Calculated properties

compound, symmetry, case, method, remark, result
PbGeF8, #65, -, r2SCAN, -, decomposition energy per F2 released 1.46 eV per molecule; weight fraction released as F2 in the first step 8.8 %
RhKF4, #63, -, r2SCAN, -, decomposition energy per F2 released 4.87 eV per molecule; weight fraction released as F2 in the first step 17.4 %
TiPdF8, #5, -, r2SCAN, -, decomposition energy per F2 released 1.76 eV per molecule; weight fraction released as F2 in the first step 6.2 %
LiCrF6, R-3, -, r2SCAN+U, -, decomposition energy per F2 released 1.41 eV per molecule; weight fraction released as F2 in the first step 5.5 %
ZrPbF8, #119, -, r2SCAN+rVV10, the crystal is unstable, decomposition energy per F2 released 1.99 eV per molecule
TiAgF6, #2, -, r2SCAN, -, decomposition energy per F2 released 2.76 eV per molecule; weight fraction released as F2 in the first step 7.0 %
CdNiF6, R-3, -, r2SCAN, -, decomposition energy per F2 released 1.79 eV per molecule; weight fraction released as F2 in the first step 6.7 %
Ca2SbF4, #164, species: F2, r2SCAN, -, decomposition energy per F2 released 10.54 eV per molecule; weight fraction released as F2 in the first step 13.7 %
Li2PdF6, P42/mnm, -, r2SCAN, -, decomposition energy per F2 released 3.74 eV per molecule; weight fraction released as F2 in the first step 16.2 %